DFT results

harmonic transition-state theory on optB88-vdW//rev-vdW-DF2 predicts that Si3H8* → SiH3SiHSiH3* + H* on Cl-precovered, Si-terminated NbSi2(10-12) (9.1 Cl/nm²) (slab cell with a surface area of 1.53 nm²) (remark: the same calculation in rev-vdW-DF2 missed its lab check on clean surfaces' barriers; the surface itself rearranges; the layer rearranges into a lower form than its reference; the layer rearranges into a higher form than its reference, and a lower one may exist; the layer has a lower arrangement that the search missed; the barrier may be too high, as the path starts above the reactants' lowest state; the search may have missed a lower arrangement of the layer; may include a further rebuilding of the surface) has a log10 of the reverse rate constant in s⁻¹ at 300 °C, per site at unit coverages of -5.6.
harmonic transition-state theory on rev-vdW-DF2 gives the reaction Ta((CH3)3CN)(N(CH3)2)3(NH3)* → Ta((CH3)3CN)(HN(CH3)2)(N(CH3)2)2(NH2)* on N-terminated ε-TaN(10-11) (remark: this method missed its lab check on barriers; further bonds break past the saddle) a log10 of the reverse rate constant in s⁻¹ at 300 °C of 1.3.
harmonic transition-state theory on RPBE//rev-vdW-DF2 gives the reaction CH3OH* → CH3O* + H* on Ir(111) precovered with 1.9 hfac per nm² (1.61 nm² cell, hfac: hexafluoroacetylacetonate) (remark: the barrier may be too high, as the path starts above the reactants' lowest state) a log10 of the reverse rate constant in s⁻¹ at 300 °C, per site at unit coverages of 5.0.
harmonic transition-state theory on r²SCAN+rVV10//rev-vdW-DF2 gives the reaction Co(CO)(NO)* → Co(NO)* + CO* on Al/Co-terminated CoAl(110) precovered with 11.0 O per nm² (slab cell with a surface area of 0.91 nm²) (remark: the same calculation in rev-vdW-DF2 missed its lab check on clean surfaces' barriers; the energy of spin polarization is rev-vdW-DF2's; the surface itself rearranges; the layer rearranges into a higher form than its reference, and a lower one may exist; the program warned about an electronic state; the slab's lower magnetic state isn't used) a log10 of the reverse rate constant in s⁻¹ at 300 °C, per site at unit coverages of 2.2.
harmonic transition-state theory on optB88-vdW//rev-vdW-DF2 gives the reaction Rh(EtCp)(chd)* + O* → Rh(cyclo[CH2CHCHCHCHCH])(EtCp)* + OH* on Rh(100) (chd: 1,3-cyclohexadiene) (remark: the same calculation in rev-vdW-DF2 missed its lab check on barriers; an adsorbate's ring lies on the surface, and has nearly left its metal) a log10 of the reverse rate constant in s⁻¹ at 300 °C, per site at unit coverages of -27.3.
harmonic transition-state theory on rev-vdW-DF2 predicts that the reaction SiH2Cl2* → SiH2Cl* + Cl* on Ru/Si-terminated CsCl-type RuSi(110) precovered with 14.4 Si per nm² (slab cell with a surface area of 0.97 nm²) (remark: this method missed its lab check on clean surfaces' barriers; the surface itself rearranges) has a log10 of the reverse rate constant in s⁻¹ at 300 °C, per site at unit coverages of 0.2.
harmonic transition-state theory on r²SCAN+rVV10//rev-vdW-DF2 predicts that the reaction Si3H8* → SiH3SiH2* + SiH3* on Co/Si-terminated CoSi(100) precovered with 3.2 Me-amd per nm² (1.56 nm² cell, Me-amd: N,N'-dimethylacetamidinate) (remark: the same calculation in rev-vdW-DF2 missed its lab check on clean surfaces' barriers; the layer has a lower arrangement that the search missed; the barrier may be far too high, as the path may not begin at the reactant's lowest pose; the barrier may be too low, as DFT didn't follow the whole path; the slab's lower magnetic state isn't used) has a log10 of the reverse rate constant in s⁻¹ at 300 °C, per site at unit coverages of -6.9 and a log10 of the reactive sticking coefficient at 300 °C, neglecting site blocking by the layer of -11.0.
harmonic transition-state theory on optB88-vdW//rev-vdW-DF2 gives the reaction CN* → C* + N* on Al/Cu-terminated θ-CuAl2(101) (remark: the same calculation in rev-vdW-DF2 missed its lab check on barriers; the surface itself rearranges; the saddle has no imaginary mode on a rigid slab) a log10 of the reverse rate constant in s⁻¹ at 300 °C, per site at unit coverages of -5.4.
harmonic transition-state theory on r²SCAN+rVV10//rev-vdW-DF2 predicts that the HCOOH* → COOH* + H* step on the (0001) facet of Ru precovered with 1.3 hfac per nm² (1.59 nm² cell, hfac: hexafluoroacetylacetonate) (remark: the same calculation in rev-vdW-DF2 missed its lab check on clean surfaces' barriers) has a log10 of the reverse rate constant in s⁻¹ at 300 °C, per site at unit coverages of 5.6.
harmonic transition-state theory on RPBE//rev-vdW-DF2 gives N2O* → NO* + N* over Mo(110) carrying 1.1 PhMe/nm² (slab cell with a surface area of 1.75 nm²) a log10 of the reverse rate constant in s⁻¹ at 300 °C, per site at unit coverages of -7.0 and a log10 of the reactive sticking coefficient at 300 °C, neglecting site blocking by the layer of 0.0.
harmonic transition-state theory on rev-vdW-DF2 gives the reaction SiH3N(CH3)2* → N(CH3)2* + SiH3* on Ni/Si-terminated NiSi(010) (axes b < a < c) (remark: this method missed its lab check on barriers; a pose with a barely broken bond is lower) a log10 of the reverse rate constant in s⁻¹ at 300 °C, per site at unit coverages of 8.5.
harmonic transition-state theory on optB88-vdW//rev-vdW-DF2 predicts that the surface reaction SiH3CH3_ad → SiH2CH3_ad + H_ad on Si-terminated MoSi2(112) (tetragonal phase) in the presence of 6.5 coadsorbed Br per nm² (slab cell with a surface area of 1.24 nm²) (remark: the same calculation in rev-vdW-DF2 missed its lab check on clean surfaces' barriers; the surface itself rearranges; the layer rearranges into a higher form than its reference, and a lower one may exist; the layer has a lower arrangement that the search missed) has a log10 of the reverse rate constant in s⁻¹ at 300 °C, per site at unit coverages of 1.4.
harmonic transition-state theory on optB88-vdW//rev-vdW-DF2 predicts that the reaction AlH(EtCp)* → AlH* + (EtCp)* on Al-terminated NiAl(100) (remark: the same calculation in rev-vdW-DF2 missed its lab check on barriers; the barrier may be far too high, as the path may not begin at the reactant's lowest pose; no saddle, as the path falls straight to the products) has a log10 of the reverse rate constant in s⁻¹ at 300 °C, per site at unit coverages of 0.5.
harmonic transition-state theory on rev-vdW-DF2 predicts that SiHI3* → SiHI2* + I* on the Ni-terminated (100) surface of δ-Ni2Si (b < a < c setting) with 2.9 PF3/nm² preadsorbed (slab cell with a surface area of 1.05 nm²) (remark: this method missed its lab check on clean surfaces' barriers; the layer rearranges into a higher form than its reference, and a lower one may exist) has a log10 of the reverse rate constant in s⁻¹ at 300 °C, per site at unit coverages of 1.6 and a log10 of the reactive sticking coefficient at 300 °C, neglecting site blocking by the layer of 0.0.
harmonic transition-state theory on optB88-vdW//rev-vdW-DF2 gives Si2H6* → SiH3SiH2* + H* on F-precovered, Si-terminated Mo3Si(110) (17.7 F/nm²) (slab cell with a surface area of 1.35 nm²) (remark: the same calculation in rev-vdW-DF2 missed its lab check on clean surfaces' barriers; the surface itself rearranges; the layer rearranges into a higher form than its reference, and a lower one may exist; an adsorbed state may be short-lived) a log10 of the reverse rate constant in s⁻¹ at 300 °C, per site at unit coverages of 4.0.
harmonic transition-state theory on optB88-vdW//rev-vdW-DF2 predicts that the reaction Al(C2H5)(EtCp)* → Al(EtCp)* + C2H5* on Al/Ru-terminated RuAl(110) (remark: the same calculation in rev-vdW-DF2 missed its lab check on barriers) has a log10 of the reverse rate constant in s⁻¹ at 300 °C, per site at unit coverages of 7.4.
harmonic transition-state theory on RPBE//rev-vdW-DF2 gives SiFN(CH3)2(ads) → SiN(CH3)2(ads) + F(ads) on CoSi2(110) with mixed Co/Si termination a log10 of the reverse rate constant in s⁻¹ at 300 °C, per site at unit coverages of 4.6.